First-principles data

Task: estimate the GGA-PBEsol result for a free-standing 2D crystal of CrBi2S2Te2 (+3% biaxial strain in its plane) (remark: doubtful).
Answer: work function 4.28 eV

Q: What does GGA-PBE give for a sheet of NbMoTe4?
A: The work function is 4.96 eV.